Task: estimate the DFT-PBE result for InAuSb2 (R3m).
Answer: c13 40.27 GPa, c33 52.84 GPa, c44 2.00 GPa, νH 0.462, longitudinal wave velocity of the polycrystalline aggregate 2.683 km s⁻¹ and vt (polycrystal) 0.714 km s⁻¹

Task: estimate the DFT-PBE result for Al3As2Sb (P3m1).
Answer: c13 30.07 GPa, c33 121.7 GPa, c44 30.84 GPa, νH 0.254, empirically predicted hardness HV 5.283 GPa and longitudinal wave velocity of the polycrystalline aggregate 5.286 km s⁻¹

Q: What does DFT (LDA) give for Na2HCl (R-3m)?
A: The c13 is 16.01 GPa, the c33 is 50.51 GPa, the c44 is 17.95 GPa, the νH is 0.263, the longitudinal wave velocity of the polycrystalline aggregate is 4.888 km s⁻¹ and the vt (polycrystal) is 2.774 km s⁻¹.

Task: estimate the DFT-PBE result for HfNbN2 (P-6m2).
Answer: c13 143.3 GPa, c33 566.5 GPa, c44 131.2 GPa, νH 0.259, longitudinal wave velocity of the polycrystalline aggregate 6.707 km s⁻¹ and vt (polycrystal) 3.823 km s⁻¹

Task: estimate the DFT-PBEsol result for InAlS3 (R-3).
Answer: c13 54.11 GPa, c33 144.0 GPa, c44 28.08 GPa, νH 0.324, longitudinal wave velocity of the polycrystalline aggregate 5.812 km s⁻¹ and vt (polycrystal) 2.968 km s⁻¹

Task: estimate the r2SCAN+D3(BJ) result for HfTiS4 (P3m1).
Answer: c13 9.65 GPa, c33 40.36 GPa, c44 7.77 GPa and νH 0.245

Task: estimate the DFT-PBE result for CaAl2 (P6/mmm) (started as P6/mmm).
Answer: c13 29.91 GPa, c33 40.96 GPa, c44 43.73 GPa, νH 0.178, longitudinal wave velocity of the polycrystalline aggregate 6.489 km s⁻¹ and vt (polycrystal) 4.061 km s⁻¹

Task: estimate the DFT-PBE result for ZrWC (P3m1).
Answer: c13 128.1 GPa, c33 409.7 GPa, c44 68.84 GPa, free-carrier plasma energy in the ab plane 1.488 eV, c-axis unscreened plasma energy 1.526 eV and ρ0λ averaged over transport directions 44.81 10⁻¹⁶ Ω m²

Q: What does RPBE give for Mg2Cd2Zn3Se7 (R3m)?
A: The c13 is 31.88 GPa, the c33 is 85.56 GPa, the c44 is 16.04 GPa, the νH is 0.331, the longitudinal wave velocity of the polycrystalline aggregate is 4.075 km s⁻¹ and the vt (polycrystal) is 2.047 km s⁻¹.

Q: What does DFT-PBE give for ZnGeN2 (R-3m)?
A: The c13 is 77.88 GPa, the c33 is 386.2 GPa, the c44 is 37.77 GPa, the νH is 0.311, the longitudinal wave velocity of the polycrystalline aggregate is 6.576 km s⁻¹ and the vt (polycrystal) is 3.441 km s⁻¹.

Task: estimate the DFT-PBE result for ordered AlP0.5As0.5 (R3m).
Answer: c13 37.35 GPa, c33 149.4 GPa, c44 38.17 GPa, νH 0.257, empirically predicted hardness HV 6.534 GPa and longitudinal wave velocity of the polycrystalline aggregate 6.647 km s⁻¹

Q: What does DFT-PBEsol give for ZrTaN2 (P-3m1)?
A: The c13 is 160.7 GPa, the c33 is 658.8 GPa, the c44 is 194.2 GPa, the Drude ħω_p (rms average over x, y and z) is 5.363 eV, the free-carrier plasma energy in the ab plane is 5.907 eV and the c-axis unscreened plasma energy is 4.064 eV.

Task: estimate the DFT (LDA) result for KMgYN2 (P-4m2).
Answer: c13 8.38 GPa, c33 59.41 GPa, c44 2.97 GPa and νH 0.312

Task: estimate the DFT-PBE result for MgSc2SiO6 (P-6m2).
Answer: c13 111.9 GPa, c33 197.7 GPa, c44 102.5 GPa, νH 0.362, longitudinal wave velocity of the polycrystalline aggregate 7.846 km s⁻¹ and vt (polycrystal) 3.650 km s⁻¹

Q: What does DFT-PBEsol give for ordered Hf0.5Ti0.5N (P4/mmm) (on the lattice of HfZrN2)?
A: The c13 is 77.66 GPa, the c33 is 386.6 GPa, the c44 is 127.9 GPa, the νH is 0.199, the longitudinal wave velocity of the polycrystalline aggregate is 6.342 km s⁻¹ and the vt (polycrystal) is 3.887 km s⁻¹.

Q: What does DFT-PBE give for RhNiAl2 (P4/mmm)?
A: The c13 is 149.3 GPa, the c33 is 225.7 GPa, the c44 is 112.5 GPa, the νH is 0.307, the longitudinal wave velocity of the polycrystalline aggregate is 6.339 km s⁻¹ and the vt (polycrystal) is 3.348 km s⁻¹.